Computed values

According to DFT (r2SCAN), the (001) Co<sub>2</sub>Zr<sub>2</sub>Sc<sub>3</sub> surface in No. 12 (t<sub>film</sub> = 22.3 Å) has a work function of 2.7 eV.
At the hybrid DFT (HSE06) level, the (11-20) Ag<sub>3</sub>Mg<sub>4</sub>Ge surface in No. 166 (t<sub>film</sub> = 11.6 Å) shows a work function of 4.0 eV.
According to TM, the (100) surface of TiAl2 in Pmmn (4.6 Å film) has a work function of 3.9 eV.
At the hybrid DFT (HSE06) level, the (110) CoMoTiHf surface in No. 216 (t<sub>film</sub> = 4.4 Å) shows a work function of 4.1 eV.
At the DFT (r2SCAN) level, the (100) CuRuSr<sub>2</sub>O<sub>6</sub> surface in No. 87 (t<sub>film</sub> = 10.5 Å) (remark: doubtful) shows a work function of 5.5 eV.
At the DFT (r2SCAN) level, the (001) Pt<sub>4</sub>BaSi<sub>4</sub> surface in No. 87 (t<sub>film</sub> = 6.9 Å) shows a work function of 4.1 eV.
At the DFT (PBEsol) level, the (001) SnIn<sub>4</sub> surface in No. 125 (t<sub>film</sub> = 13.1 Å) shows a work function of 4.0 eV.
According to r²SCAN+SOC, the (110) surface of HfPdCu in I4mm (14.3 Å film) has a work function of 4.4 eV.